{"formula": "tetragonal Cu2MnS4Si", "sg": "I-42m, No. 121", "xc": "WC", "net spin moment [μB/atom]": 0.62}
{"formula": "tetragonal Ge2La2OY2", "sg": "I4/mmm, No. 139", "xc": "MACE-MPA-0 (machine-learned potential)", "minimum optical phonon frequency ω_min at the Γ point (imaginary modes negative) [cm^-1]": 70.58}
{"formula": "SrCo4O8", "sg": "R-3m", "case": "neutral Co vacancy (site 2 of 2), 26-atom cell", "xc": "r2SCAN+rVV10", "DOS within ~0.4 eV of EF [states/eV per atom]": 0.450, "spin polarization P close to the Fermi level [%]": -83.97, "total spin magnetic moment of the cell [μ_B]": 7, "largest on-site spin moment [μ_B]": 0.659}
{"formula": "Ta5W4", "sg": "I4/mmm", "case": "(110) surface, 20.5 Å film", "xc": "GGA-PBEsol", "calculated electronic band gap [eV]": 0.00}